| Formula | Symmetry | System | Theory | Remark | Result |
|---|---|---|---|---|---|
| Ti6Ni7 | R-3m | neutral Ti vacancy (15-fold site), 52-atom cell | GAM | - | density of electronic states g(E) within roughly 0.4 eV on either side of the Fermi level 1.186 states/eV per atom |
| GeNi2Sr | P63/mmc | neutral Ni-on-Ge antisite, 32-atom cell, from the pure elements | DFT-HSE06 | doubtful: it includes the strain energy of another functional's geometry | defect formation energy 2.00 eV |
| Mn2GeI6 | - | sheet | DFT-PBEsol | - | largest single-site spin moment (m_max) 4.478 Bohr magnetons |
| CdFrI3(001) surface | C2/m | 6.1 Å film | PET-MAD-S 1.6 (machine-learned potential) | - | surface energy σ 0.07 J/m^2 |